First-principles data

MACE-MPA-0 (machine-learned potential) run on LuAl2BO6 [R32] finished: minimum optical phonon frequency ω_min at the Γ point (imaginary modes negative) = -138.2 cm^-1
PET-OMAD-S+D3(BJ) (machine-learned potential) run on As2SeTe2 [R-3m] finished: minimum optical phonon frequency ω_min at the Γ point (imaginary modes negative) = 60.81 cm^-1
PET-OMat-S (machine-learned potential) run on H2CdO2, free-standing 2D crystal, strained -1% along both in-plane axes finished: minimum optical phonon frequency ω_min at the Γ point (imaginary modes negative) = 208.2 cm^-1
DFT (PBE) run on HfO2 [P42/nmc], +3% biaxial strain in the (110) plane, other dimensions held finished: minimum optical phonon frequency ω_min at the Γ point (imaginary modes negative) = -62.11 cm^-1, mean clamped-ion dielectric constant = 4.973 [expt.: unstrained HfO2 (phase not stated): electronic permittivity = 4 (refractive index squared)]
MACE-MPA-0+D3(BJ) (machine-learned potential) run on ordered Al0.5Ga0.5PSe4 [C2] finished: minimum optical phonon frequency ω_min at the Γ point (imaginary modes negative) = 31.89 cm^-1
revPBE run on Mg2PbSi [P63/mmc] finished: minimum optical phonon frequency ω_min at the Γ point (imaginary modes negative) = -100.6 cm^-1
DFT (PBE) run on cubic Ag2O [Pn-3m], +1.2% shear strain between [001] and [110] finished: minimum optical phonon frequency ω_min at the Γ point (imaginary modes negative) = 42.60 cm^-1
r2SCAN meta-GGA run on ordered Sc0.5In0.5N [R-3m], P = 2 GPa finished: minimum optical phonon frequency ω_min at the Γ point (imaginary modes negative) = 142.0 cm^-1, mean clamped-ion dielectric constant = 8.072, long-wavelength index of refraction (isotropic average) = 2.841, birefringence Δn (n_e − n_o) = -0.075
DFT-LDA run on α-nickel sulphide, +1% [1-100] uniaxial strain finished: minimum optical phonon frequency ω_min at the Γ point (imaginary modes negative) = 97.03 cm^-1
DFT (PBE) run on C40 chromium disilicide, -1.2% [0001] uniaxial strain finished: minimum optical phonon frequency ω_min at the Γ point (imaginary modes negative) = 203.5 cm^-1
PET-OMat-S (machine-learned potential) run on MnZnPd2 [Pmmm] finished: minimum optical phonon frequency ω_min at the Γ point (imaginary modes negative) = 109.8 cm^-1
PET-OMAD-S+D3(BJ) (machine-learned potential) run on antimony tritelluride [Pnma] finished: minimum optical phonon frequency ω_min at the Γ point (imaginary modes negative) = 24.97 cm^-1
DFT (PBEsol) run on YInN2 [R-3m] finished: minimum optical phonon frequency ω_min at the Γ point (imaginary modes negative) = 108.5 cm^-1, mean clamped-ion dielectric constant = 8.826, long-wavelength index of refraction (isotropic average) = 2.971
GFN1-xTB (tight binding) run on Ga7AlAs6Sb2 [Pm] finished: minimum optical phonon frequency ω_min at the Γ point (imaginary modes negative) = 18.07 cm^-1
DFT (PBE) run on ordered Sn0.5Si0.5O2 [C2221] finished: minimum optical phonon frequency ω_min at the Γ point (imaginary modes negative) = 55.06 cm^-1, mean clamped-ion dielectric constant = 2.716, long-wavelength index of refraction (isotropic average) = 1.648
DFT (PBE) run on ordered Mg0.25Zn0.75O [P3m1], under biaxial strain of +1% in the (0001) plane, other dimensions fixed finished: minimum optical phonon frequency ω_min at the Γ point (imaginary modes negative) = 72.64 cm^-1